DFT results

Measurements on Ga (Cmce) find a mean surface energy of 0.77 J/m² (293 K). At the DFT-PBEsol level, a (001)-oriented Ga surface (Cmce, No. 64) (film 9.0 angstroms in thickness) shows a specific surface energy of 0.7 J/m2.
At the EAM (force field) level, a (110)-oriented L10 NiCu surface (film 7.0 angstroms in thickness) shows a specific surface energy of 1.7 J/m2.
According to DFT-PBE, a (11-20)-oriented CoPt2NiSi2 surface (R3m, No. 160) (film 3.9 angstroms in thickness) has a specific surface energy of 1.7 J/m2.
At the Stillinger-Weber (force field) level, a (010)-oriented Cd2ZnSTe2 surface (Cm, No. 8) (film 8.8 angstroms in thickness) shows a specific surface energy of 0.7 J/m2.
According to DFT-PBE, a (11-20)-oriented ordered AlP0.2As0.8 surface (R3m, No. 160) (film 4.0 angstroms in thickness) has a specific surface energy of 0.6 J/m2.
At the MS2 level, the (11-20) surface of CaCd2As2 (P-3m1) (4.5 Å film) (remark: doubtful: it includes the strain energy of another functional's geometry) shows a specific surface energy of 0.7 J/m2.
At the WC level, a (100)-oriented ordered Zr0.5Ti0.5Si surface (Pmn21, No. 31) (film 7.4 angstroms in thickness) (remark: doubtful: it includes the strain energy of another functional's geometry) shows a specific surface energy of 2.1 J/m2.
According to DFT-PBEsol, a (100)-oriented T′-phase La2CuO4 surface (film 7.9 angstroms in thickness) has a specific surface energy of 1.1 J/m2.
At the PET-OMat-S (machine-learned potential) level, a (110)-oriented half-Heusler NiMnSb surface (F-43m, No. 216) (film 4.1 angstroms in thickness) shows a specific surface energy of 1.2 J/m2.
At the DFT-PBE level, a (010)-oriented ordered Hf0.5Zr0.5Si surface (P21/m, No. 11) (film 3.8 angstroms in thickness) shows a specific surface energy of 1.9 J/m2.
According to WC, a (001)-oriented ordered Zr0.5Ti0.5O2 surface (P2/c, No. 13) (film 5.1 angstroms in thickness) (remark: doubtful: it includes the strain energy of another functional's geometry) has a specific surface energy of 1.2 J/m2.
At the PET-OMAD-S (machine-learned potential) level, a (010)-oriented ordered Sn0.25Ge0.75Te surface (Cm, No. 8) (film 6.3 angstroms in thickness) shows a specific surface energy of 0.5 J/m2.
At the PET-MAD-S 1.6 (machine-learned potential) level, a (010)-oriented ordered Zr0.5Ti0.5Si2 surface (P21/m, No. 11) (film 7.3 angstroms in thickness) shows a specific surface energy of 1.7 J/m2.
According to PET-MAD-S 1.6 (machine-learned potential), the (110) surface of LaPt2Si2 (P4/nmm) (4.3 Å film) has a specific surface energy of 1.3 J/m2.
According to DFT-PBEsol, the (010) surface of Fe3CoPdNi (Cm) (3.6 Å film) has a specific surface energy of 2.5 J/m2.
At the DFT-PBE level, a (010)-oriented ScInS3 surface (Cm, No. 8) (film 3.8 angstroms in thickness) shows a specific surface energy of 0.2 J/m2.